DFT (r2SCAN) run on CoCu6Al (P4/mmm, No. 123), neutral Al vacancy defect, 32-atom supercell finished: density of states within about 0.4 eV of the Fermi level = 0.343 states/eV per atom, net spin moment of the cell = 0.000 μB, largest spin moment on one atom = 1.894 μB
DFT (r2SCAN) run on VNi14Si (P4/mmm, No. 123), neutral Ni vacancy defect (site 2 of 5), 32-atom supercell (remark: doubtful) finished: density of states within about 0.4 eV of the Fermi level = 0.944 states/eV per atom, spin polarisation near the Fermi level = -58.06 %, net spin moment of the cell = 11.99 μB, largest spin moment on one atom = 0.883 μB
revTPSS run on Nb12Fe2PdRu (Fm-3, No. 202) finished: density of states within about 0.4 eV of the Fermi level = 0.848 states/eV per atom
DFT (r2SCAN) run on ScCoPdZn (F-43m, No. 216), neutral O interstitial, 32-atom supercell finished: density of states within about 0.4 eV of the Fermi level = 0.439 states/eV per atom
DFT-PBEsol run on C15 CaRh2 finished: density of states within about 0.4 eV of the Fermi level = 1.109 states/eV per atom
DFT-PBEsol run on Ti3Pd (Pm-3n, No. 223), Cd dopant on a Pd site, 1 out of 8 finished: density of states within about 0.4 eV of the Fermi level = 1.292 states/eV per atom
DFT (r2SCAN) run on TiCu2Al (Fm-3m), Mn substituting for Al, 1 in 8 finished: density of states within about 0.4 eV of the Fermi level = 0.409 states/eV per atom, spin polarisation near the Fermi level = -10.08 %, net spin moment of the cell = 4.394 μB, largest spin moment on one atom = 3.922 μB
hybrid DFT (HSE06) run on Zr6CoSe2 (P31m, No. 157), neutral Se vacancy defect, 27-atom supercell finished: density of states within about 0.4 eV of the Fermi level = 0.632 states/eV per atom
hybrid DFT (HSE06) run on Sn3Si5C6Ge2 (P1, No. 1), Sb dopant on a Si site (site 5 of 5), 1 out of 10 (remark: doubtful: the cells may differ in a second way, such as a distortion that only some of them made, so their differences needn't come from the stated change) finished: density of states within about 0.4 eV of the Fermi level = 0.105 states/eV per atom
DFT (LDA) run on Ti4Al3 (Cmmm, No. 65), neutral Al vacancy defect, 28-atom supercell finished: density of states within about 0.4 eV of the Fermi level = 0.821 states/eV per atom
hybrid DFT (HSE06) run on ThRuSi3 (I4mm, No. 107), neutral antisite Ru on the Th sublattice, 25-atom supercell finished: density of states within about 0.4 eV of the Fermi level = 0.279 states/eV per atom
GAM run on Mg3ZrIr4 (P4/mmm, No. 123) finished: density of states within about 0.4 eV of the Fermi level = 0.422 states/eV per atom
DFT (r2SCAN) run on PdAgTl2Cl6 (I4/m, No. 87), Cd dopant on a Tl site, 1 out of 6 finished: density of states within about 0.4 eV of the Fermi level = 0.228 states/eV per atom
DFT-PBEsol run on Ca2Ni3GaSi4 (P-4m2, No. 115) finished: density of states within about 0.4 eV of the Fermi level = 0.399 states/eV per atom
DFT-PBEsol run on AgCu3Al6 (P3m1, No. 156), Pd dopant on a Cu site (site 1 of 3), 1 out of 12 finished: density of states within about 0.4 eV of the Fermi level = 0.274 states/eV per atom
hybrid DFT (HSE06) run on WAl5 (P6322), Sb substituting for W, 1 in 8 finished: density of states within about 0.4 eV of the Fermi level = 0.259 states/eV per atom
SCAN+rVV10 run on CaNi2Ga (P6_3/mmc, No. 194), neutral Ni vacancy defect, 32-atom supercell finished: density of states within about 0.4 eV of the Fermi level = 0.586 states/eV per atom
r²SCAN-L run on Ag4GeSb3Te8 (R-3m, No. 166), neutral Ag vacancy defect (site 1 of 2), 32-atom supercell finished: density of states within about 0.4 eV of the Fermi level = 0.347 states/eV per atom
MS1 run on Cs2TaCl6 (P-3m1) finished: density of states within about 0.4 eV of the Fermi level = 0.843 states/eV per atom
r²SCAN+SOC run on MgYRh (Pnma) finished: density of states within about 0.4 eV of the Fermi level = 0.491 states/eV per atom
vdW-DF2 run on NiGaF6 (R-3, No. 148) finished: density of states within about 0.4 eV of the Fermi level = 0.321 states/eV per atom, spin polarisation near the Fermi level = 97.67 %, largest spin moment on one atom = 0.823 μB
hybrid DFT (HSE06) run on ScHfIrPd (F-43m, No. 216), neutral antisite Hf on the Ir sublattice, 32-atom supercell finished: density of states within about 0.4 eV of the Fermi level = 0.605 states/eV per atom
r²SCAN+rVV10 run on L10 CoPt (P4/mmm, No. 123), In dopant on a Pt site, 1 out of 16 finished: density of states within about 0.4 eV of the Fermi level = 0.813 states/eV per atom, spin polarisation near the Fermi level = -65.61 %, net spin moment of the cell = 38.45 μB, largest spin moment on one atom = 2.173 μB
DFT (r2SCAN) run on Hf2NbC3 (P-3m1, No. 164), Ti dopant on a Hf site, 1 out of 8 finished: density of states within about 0.4 eV of the Fermi level = 0.237 states/eV per atom
SCAN+rVV10 run on Ti3TaRu4 (P4/mmm, No. 123) finished: density of states within about 0.4 eV of the Fermi level = 0.581 states/eV per atom
rMS-RPBEl run on Ba2AuGa3Al4 (P-4m2, No. 115), La dopant on a Ba site, 1 out of 8 finished: density of states within about 0.4 eV of the Fermi level = 0.333 states/eV per atom
DFT-PBEsol run on ZrTa3Al2C2 (P3m1, No. 156), neutral Zr vacancy defect, 32-atom supercell finished: density of states within about 0.4 eV of the Fermi level = 0.345 states/eV per atom
hybrid DFT (HSE06) run on NaBaNb2O6 (P4/mmm), Sr substituting for Ba, 25% Sr finished: density of states within about 0.4 eV of the Fermi level = 0.157 states/eV per atom
hybrid DFT (HSE06) run on Ti5S4 (I4/m, No. 87), Se dopant on a S site, 1 out of 12 finished: density of states within about 0.4 eV of the Fermi level = 0.529 states/eV per atom
DFT-PBEsol run on Nb3WAl2C2 (P3m1, No. 156), P dopant on a C site (next to 6 Nb), 1 out of 8 finished: density of states within about 0.4 eV of the Fermi level = 0.407 states/eV per atom
DFT-PBEsol run on delafossite PtCoO2 (remark: doubtful: two programs disagree under PBEsol) finished: density of states within about 0.4 eV of the Fermi level = 0.270 states/eV per atom
DFT (r2SCAN) run on ThIrSi3 (I4mm), neutral Th vacancy, 25-atom cell finished: density of states within about 0.4 eV of the Fermi level = 0.320 states/eV per atom